Calculated properties

near-interface N dangling bond back-bonded to two Si for Si₃N₄ on polar GaN faces, 2.7 Å inside the a-Si₃N₄ layer, measured from interface 1 with the Ga-face (0001) of GaN by HISS (remark: one site in one model; shallow levels aren't counted; the carrier is trapped on other atoms nearby) => stable charge with the Fermi level at the VBM of GaN 1 e, stable charge with the Fermi level at the CBM of GaN -1 e
gallium vacancy near the interface of HfO₂ with the (0001) surface of GaN, 6.1 Å into GaN from interface 1, Ga-polarity (0001) face of GaN touching HfO₂, 4 bonds to N by HISS (remark: one site in one model; shallow levels aren't counted; the defect moves or rebonds away from this site) => stable charge with the Fermi level at the VBM of GaN 3 e, stable charge with the Fermi level at the CBM of GaN -3 e
Ga vacancy point defect near the junction of GaN(0001) and Al₀.₂₅Ga₀.₇₅N lattice-coherent with it in the plane, Al₀.₂₅Ga₀.₇₅N side of interface 2, which is the N-polar (0001̄) face of GaN, 6.1 Å in, 4 N nearest neighbours by TASK (remark: one site in one model; shallow levels aren't counted) => stable charge with the Fermi level at the VBM of GaN 0.00 e, stable charge with the Fermi level at the CBM of GaN -3 e
gallium vacancy near the interface of Al₂SiO₅ with the (0001) surface of GaN, 3.5 Å into GaN from interface 1, Ga-polarity (0001) face of GaN touching Al₂SiO₅, 4 bonds to N by HISS (remark: one site in one model; shallow levels aren't counted; the defect moves or rebonds away from this site; includes a wider rearrangement of the stack) => stable charge with the Fermi level at the VBM of GaN 4 e, stable charge with the Fermi level at the CBM of GaN -3 e
a Ga vacancy with added H near the interface of Al2O3 on GaN(0001), 3.4 Å into the GaN from interface 1, the Ga face, (0001), of GaN against Al2O3 by HSE06 hybrid DFT (remark: one site in one model; shallow levels aren't counted; the defect moves or rebonds away from this site; includes a wider rearrangement of the stack) => stable charge with the Fermi level at the VBM of GaN 4 e, stable charge with the Fermi level at the CBM of GaN -2 e
F on N's site with added H near the interface of SiO2 on the polar faces of GaN, 3.2 Å into the GaN from its (0001) gallium-face interface with SiO₂ (interface 1) by HISS (remark: one site in one model; shallow levels aren't counted; its depth differs with its charge) => stable charge with the Fermi level at the VBM of GaN 3 e, stable charge with the Fermi level at the CBM of GaN 1 e
H_i near the interface of Al₀.₅Ga₀.₅N grown pseudomorphically on GaN(0001), 2.7 Å from interface 1 on the GaN side, Ga-polar GaN(0001)/Al₀.₅Ga₀.₅N, bound to 1 N in the +1 charge state and 3 Ga in the -1 state by HSE06 hybrid DFT (remark: one site in one model; shallow levels aren't counted; its depth differs with its charge) => stable charge with the Fermi level at the VBM of GaN 1 e, stable charge with the Fermi level at the CBM of GaN -1 e